compound	space group	case	theory	remark	result
Chevrel phase CaMo6S8	-	(10-11) facet, terminated by Ca over S	DFT (r2SCAN)	-	vacuum work function 3.3 eV
Mg3HgSe4	Pmn21	interstitial H	r2SCAN+rVV10 with HSE06 band edges	further charges may be stable	(+/-) defect level above the top of the valence band 2.02 eV; (+/-) defect level below the bottom of the conduction band 0.55 eV